Formula	Symmetry	System	Theory	Remark	Result
α-Ti	P6₃/mmc, hexagonal	-2.4% biaxial strain in the (10-10) plane	MEAM (force field)	-	strain-induced change in total energy 12.16 meV/atom; half-trace of the in-plane stress tensor (compression negative) -4.730 GPa
CuNiGe2O6	C2/c	-	PBE+U	-	a-axis length 10.69 angstrom; unit-cell parameter b 9.140 angstrom; c lattice constant 5.542 angstrom; β (conventional cell) 114.3 degrees
tetragonal Pt₂Co₃Mn₃	P4mm, tetragonal	+1% biaxial strain in the (001) plane	MACE-MPA-0 (machine-learned potential)	not the ground state	V/N 13.2 A^3/atom
orthorhombic KSbCuO₃	Imm2, orthorhombic	-	DFT (PBE)	-	V/N 14.7 A^3/atom
monoclinic PdPtTi₂Si₄	Pm, monoclinic	+1% uniaxial strain along [010]	PET-MAD-S 1.6 (machine-learned potential)	-	V/N 14.9 A^3/atom
monoclinic AlGa₂P₃	Cm, monoclinic	-	DFT (PBEsol)	-	energy relative to the Imm2 ordering -0.217 meV/atom
rhombohedral Ga₄InPSb₄	R3m, rhombohedral	+3% biaxial strain in the (10-10) plane	DFT (PBEsol)	-	D(E) averaged from about 0.2 eV below to about 0.2 eV above E_F 0.086 states/eV per atom; strain-induced change in total energy 14.82 meV/atom; half-trace of the in-plane stress tensor (compression negative) 2.752 GPa
trigonal Mo₂SSe₂Te	P3m1, trigonal	-1.5% biaxial strain in the (0001) plane	DFT-LDA	-	harmonic mean of the directional hole effective masses 1.244 m₀